Computed values

[HSE06] LuCoO3 perovskite in Pnma, (100) surface, 5.4 Å film: ionization potential = 6.64 eV
[HSE06] monoclinic silicon dioxide in P2₁/c: theoretical band gap = 7.50 eV [lab value: SiO2 (phase not stated): band gap 9.0 eV (indirect)]
[SevenNet-0 (machine-learned potential)] cubic CaAlF₆ in Fm3̄m: shear modulus (Hill average) = 22.12 GPa, Young's modulus (Hill average) = 58.60 GPa, elastic constant C11 = 127.9 GPa, elastic constant C12 = 19.59 GPa, elastic constant C44 = 10.91 GPa, Poisson's ratio (Hill average) = 0.325
[rSCAN] orthorhombic Ga₂Al₃P₄As in Imm2: theoretical band gap = 1.82 eV
[r2SCAN+rVV10] hexagonal Hf₂IrAl₃ in P6₃/mmc, Pt_Ir defect, 1 of 6 replaced: density of states within about 0.4 eV of the Fermi level = 0.741 states/eV per atom
[HSE06] tetragonal NaLiRaSnSe₄ in I4̄: mean electron effective mass = 0.27 electron masses
[PBEsol] monoclinic La₃Co₂Ge₄ in C2/m, (010) slab, 4.2 Å thick film: density of states within about 0.2 eV of the Fermi level = 0.767 states/eV per atom
[rev-vdW-DF2] In4TeSe2S in Pm: formation energy = -0.45 eV per atom
[WC] rhombohedral Y₃Sc₂ in R3̄m, (112̄0) slab, 5.1 Å thick film (remark: doubtful: it includes the strain energy of another functional's geometry): surface energy = 1.31 J/m²
[PBEsol] orthorhombic Na₂ZnSn₂S₆ in Fdd2, Hg_Na defect, 1 of 8 replaced (remark: doubtful: the moment doesn't fit the electron count, so bands are partly filled on this k-mesh): net spin moment of the cell = 0.875 μB, largest spin moment on one atom = 0.223 μB
[r²SCAN] trigonal VMo₂CrN₄ in P3m1, (112̄0) slab, 5.5 Å thick film: mean distance to the nearest neighbour = 1.963 Å, distance between the film's outermost nuclei = 4.182 Å, shortest distance between two atoms = 1.849 Å
[HSE06] Ta₅Nb₂Ni₆, slab model of the (101̄1) surface, around 8 Å in thickness, indices relative to the ordered structure's axes, outermost Nb exchanged for Ti: theoretical band gap = 0.00 eV
[SevenNet-0 (machine-learned potential)] tetragonal Sc₅RuAl₄ in P4/mmm: formation energy = -0.53 eV per atom
[HSE06] monoclinic Sn₂GeSi₂ in C2/m, As_Ge defect, 1 of 6 replaced: density of states within about 0.4 eV of the Fermi level = 0.255 states/eV per atom
[PBEsol] monoclinic Zr₄ZnIn in C2/m, (110) slab, 7.2 Å thick film: work function = 3.99 eV
[HSE06] monoclinic HfVO₄ in C2/m, (100) slab, 6.0 Å thick film: surface energy = 0.62 J/m²
[PBEsol] monoclinic Ti₃In₂Se₆ in C2/m: elastic Debye temperature = 258.0 K
[rVV10] alpha-gallium(II) telluride, Sn_Te defect (site 3 of 3), 1 of 18 replaced (remark: doubtful): substitution energy = 1.66 eV
[r2SCAN+D4] monoclinic aluminium arsenate in P2₁, (100) slab, 13.3 Å thick film (remark: doubtful: a missing or small moment may come from starting with too little spin, or none): work function = 7.52 eV
[PBEsol] tetragonal BaAl₂Ge₂ in I4/mmm, (101) slab, 4.0 Å thick film: density of states within about 0.2 eV of the Fermi level = 0.226 states/eV per atom
[PET-OMAD-S+D3(BJ) (machine-learned potential)] B5P2AsSb2 in Imm2: lowest optical phonon at the zone centre (negative if imaginary) = 96.09 cm⁻¹
[HSE06+D3(BJ)] anorpiment (diarsenic trisulfide), Zn_As defect (site 1 of 4), 1 of 16 replaced (remark: doubtful: it includes the strain energy of another functional's geometry): substitution energy = 0.77 eV
[r2SCAN+SOC] orthorhombic Ti₅WGe₂Si₂ in Cmmm, (100) slab, 7.1 Å thick film: surface energy = 1.85 J/m²
[r2SCAN+rVV10] hexagonal Fe₂Ga₂S₅ in P6₃/mmc (remark: not the ground state): density of states within about 0.4 eV of the Fermi level = 0.481 states/eV per atom, spin polarisation near the Fermi level = -96.48 %, largest spin moment on one atom = 3.577 μB